Simulation summary

With DFT-HSE06, we obtain for Cu3Au-type Ir₃Ti a lowest optical phonon at the zone centre (negative if imaginary) of 135.4 cm⁻¹.
With AM05, we obtain for Hf2ZrRuN4 in P-6m2 a volume of 11 Å³ per atom.
With DFT-PBEsol, we obtain for CGaNb₂ MAX phase in P6₃/mmc (under biaxial strain of +2.4% in the (112̄0) plane) a lowest optical phonon at the zone centre (negative if imaginary) of 75.62 cm⁻¹.
Calculations on SiC in I212121 with DFT-HSE06 yield a calculated smallest direct gap of 0.168 eV. When SiC (3C, F-43m) is measured, the smallest direct gap is 6.0 eV (298 K).
With DFT-PBEsol, we obtain for monoclinic BaNiOS₃Sr₂ in C2/c a magnetic moment of 0.2 μB per atom.
Calculations on Au2BrI in P-421m (at 1 GPa) with rVV10 yield a lowest optical phonon at the zone centre (negative if imaginary) of 23.06 cm⁻¹.
With rVV10, we obtain for HfAuCl6 in P-1 a density of states within about 0.2 eV of the Fermi level of 0.602 states/eV per atom, a shear modulus (Hill average) of 11.87 GPa, a Young's modulus (Hill average) of 30.96 GPa and a Poisson's ratio (Hill average) of 0.304.
Calculations on tetragonal GaIn₃Sb₄ in P4̄m2 with DFT-r2SCAN yield a volume of 34 Å³ per atom.